First-principles data

Al₄Co₄Y₃ (space group I4̄3m, No. 217) / r2SCAN / number of 4d electrons per yttrium atom in filled states: 2.2 / DOS-weighted average of E − EF over occupied Y 4d states: -2.13 eV / number of 3d electrons per cobalt atom in filled states: 8.0 / DOS-weighted average of E − EF over occupied Co 3d states: -1.72 eV / number of 3p electrons per aluminum atom in filled states: 2.3 / DOS-weighted average of E − EF over occupied Al 3p states: -2.41 eV
Ba5Bi3F (space group I4/mcm) / r2SCAN / r2SCAN band gap without spin-orbit coupling: 0.82 eV